Compound; Space group; System; Theory; Remark; Result
NaMoCl6; R-3; neutral antisite Na on the Mo sublattice, 32-atom cell, from the pure elements; MS-B86bl; doubtful: it includes the strain energy of another functional's geometry; formation energy 4.33 eV
TaO; Pm-3m; Sb substituting for Ta, 1 in 12; PBEsol; doubtful: the average over energy may be far from the value at the Fermi level itself, and can even change the other way; density of states within about 0.4 eV of the Fermi level 0.295 states/eV per atom